First-principles data

The band of the O-H stretch of weakly hydrogen-bonded OH bonded to Si (the 3rd highest in wavenumber of 3 such; one mode per cell) at the reacting site after the step O-H* + HfCp2Cl2 → O-Hf(C5H5)2Cl* + HCl on hydroxylated α-cristobalite SiO2(101) (single silanols, 4.9 OH/nm²) (A_cell = 1.6 nm²) was studied in rev-vdW-DF2 (remark: not checked against measurements; the product may have lower forms), where its IR intensity per cell from the dynamic dipole normal to the surface equals 98 km/mol.

the reaction SiH4* → SiH3* + H* on Si-terminated MnP-type RhSi(011) (axes b < a < c) precovered with 4.4 CH2CHCH2 per nm² (lateral cell area: 1.58 nm²) was studied in harmonic transition-state theory on rev-vdW-DF2 (remark: this method missed its lab check on clean surfaces' barriers; the saddle has no imaginary mode on a rigid slab; the saddle is mainly another motion than the bond's breaking), where its log10(k1/s⁻¹), forward step, T = 200 °C equals 2.2, its log10(k1/s⁻¹), forward step, T = 300 °C equals 3.6, its log10(k1/s⁻¹), forward step, T = 400 °C equals 4.6, its log10 of the backward rate constant in site⁻¹ s⁻¹ at 300 °C and unit coverages equals -2.2 and its common logarithm of the reaction probability per surface collision from the gas phase at 300 °C, layer blocking not included equals -8.5.